Hg$_{2}$Cd$_{3}$Te$_{5}$ (R3m), +2% biaxial strain in the (11-20) plane
functional: Stillinger-Weber (force field)
ΔE vs. the undeformed cell: 5.991 meV per atom
avg. in-plane stress (+ = tension): 1.401 GPa

PbS$_{2}$ (P2$_{1}$/c)
functional: SOGGA
calculated band-gap energy: 0.93 eV

C$_{2}$H$_{8}$N$_{2}$ (P2$_{1}$/c)
functional: r²SCAN+D3(BJ)
calculated minimum direct energy gap: 4.833 eV

V3NbFe2 (P4/mmm)
functional: SCAN+rVV10
remark: doubtful
calculated band-gap energy: 0.00 eV